Computed values

## Cu2As4S3Cl2 [P2_1/m]
r2SCAN+rVV10 results
m*e (∥ layers): 1.4 mₑ
electron effective mass mn* (density of states): 1.6 mₑ
Nc at room temperature: 5.2e+19 cm^-3
energy separation between the two lowest conduction bands: 0.22 eV
mh*: 4.5 mₑ
hole mass mh along the layers: 3.9 mₑ